When bis(cyclopentadienyl)ruthenium adsorbed on amorphous SiO2 with 4.1 OH per nm² (1.45 nm² cell, gas at 10 Pa) is calculated with transition-state theory on ωB97M-V//r2SCAN+rVV10 (remark: not checked against measurements; one patch of a glass that a learned potential made; the slab has a lower form), the log10 of the equilibrium fractional coverage by the intact molecule, ignoring reactions (250 °C) is -3.5.